First-principles data

NiCo₂AsTe₂ (Cmcm)
functional: r²SCAN
site magnetic moment (max.): 1.32 μB
μ_0M_s: 0.00 T
spin polarization ratio at the Fermi energy (absolute value): 0.00 %
E(lowest non-FM order) − E(FM): -64 meV per magnetic atom

Cs2SiTe3 (C2/m)
functional: GGA-PBEsol
average surface energy γ_avg of the Wulff particle: 0.11 J/m^2
flatness of the crystal's equilibrium form: 1.23
elongation of the crystal's equilibrium form: 1.45
equilibrium crystal shape (ECS) sphericity Ψ: 0.86
formation energy at a particle size of 5 nm: -0.633 eV/atom

V2RuAu (P4/nmm)
functional: r²SCAN
density ρ: 11.35 g/cm^3
signed distance to the hull of all other phases (positive above): 71 meV atom⁻¹
cohesive energy: 4.98 eV/atom
DOS at EF: 0.56 per eV per atom

Sc₄Ti₂Cu₈Be₁₂Zn₃ (I4/mmm), (1 0 1) slab
functional: r²SCAN
E_surf: 2.1 J/m^2